Calculated properties

At the hybrid DFT (HSE06) level, Mg substituting for Ge or Si at the Si0.5Ge0.5/Si(111) heterointerface (1.95×10¹⁴/cm²) (remark: the alloy is an ordered stand-in) shows a dopant segregation energy (interface minus Si bulk) of -0.52 eV, a segregation energy E_seg from the Si0.5Ge0.5 interior of 0.05 eV and an impurity energy in bulk Si0.5Ge0.5 relative to bulk silicon of -0.57 eV.